Within HISS, the (110) surface plane of Sc2ZnGa (Fm-3m) (4.7 Å thick) is found to have a work function of 3.8 eV. The (010) surface plane of NbNiGe (Pnma) (7.5 Å thick) was studied in SG4, where its work function equals 4.4 eV. The (110) surface of LaYNi2Ge4 (Amm2) (7.4 Å film) was studied in DFT-PBEsol, where its work function equals 3.9 eV. The (110) surface of Hf2NbGa (P4/mmm) (4.9 Å film) was studied in DFT-PBEsol, where its work function equals 4.3 eV. The (10-10) surface plane of TiIr3 (P63/mmc) (9.5 Å thick) was studied in DFT-r2SCAN, where its work function equals 4.4 eV. The (110) surface of Sc2CuS (Cmcm) (10.5 Å film) was studied in r²SCAN+D3(BJ)-ATM, where its work function equals 3.0 eV. Within DFT-HSE06, the (110) surface plane of Co5Si (P4/mmm) (5.4 Å thick) (remark: doubtful: the cells may be in different spin or electronic states, so their differences needn't come from the stated change) is found to have a work function of 4.2 eV. Within DFT-PBEsol, a (001) film of CuSn2 (about 12 Å thick, with In for the outermost Sn) is found to have a work function of 4.3 eV. The (10-10) surface of Ru5Rh (R32) (5.4 Å film) was studied in DFT-HSE06, where its work function equals 4.6 eV. Within r²SCAN+SOC, the (110) surface plane of ScZrRuIr (F-43m) (11.4 Å thick) is found to have a work function of 4.2 eV. The (11-20) surface plane of CaRuGa2 (R-3m) (4.2 Å thick) was studied in DFT-HSE06, where its work function equals 2.9 eV. Within DFT-HSE06, the (001) surface plane of Ti3B3N (Cmcm) (6.0 Å thick) is found to have a work function of 3.9 eV. Within DFT-HSE06, the (110) surface plane of ZrSi2-type HfGe2 (7.3 Å thick) is found to have a work function of 3.2 eV. The (10-10) surface plane of ScNi3Ga2 (P63/mmc) (10.5 Å thick) was studied in SCAN+rVV10, where its work function equals 4.6 eV. Within DFT-HSE06, the (101) surface plane of Au5Ag4Zn (P4/mmm) (11.4 Å thick) is found to have a work function of 4.5 eV. The (101) surface of La5YAg4 (P4/mmm) (11.0 Å film) was studied in optB88-vdW, where its work function equals 3.6 eV. Within GAM, the (010) surface plane of WMoGeSi3 (Cmcm) (7.9 Å thick) is found to have a work function of 4.3 eV. The (11-20) surface plane of Ti4C2GeSn (P-6m2) (4.7 Å thick) was studied in DFT-PBEsol, where its work function equals 3.5 eV. Within DFT-r2SCAN, the (101) surface plane of TiRu5Si4 (P4/mmm) (8.6 Å thick) is found to have a work function of 4.3 eV. Within DFT-r2SCAN, the (11-20) surface plane of SrCu (R-3m) (8.5 Å thick) is found to have a work function of 2.8 eV. Within DFT-HSE06, the (110) surface of Ba5Ga (P4/mmm) (5.8 Å film) is found to have a work function of 2.3 eV. Within DFT-HSE06, the (110) surface plane of Fe4Pt (I4/m) (9.2 Å thick) is found to have a work function of 3.5 eV. Within DFT-PBEsol, the (110) surface plane of TiMnRuSn (F-43m) (8.7 Å thick) is found to have a work function of 4.4 eV. The (110) surface of SrNiAl2 (Cmcm) (7.7 Å film) was studied in DFT-HSE06, where its work function equals 2.9 eV.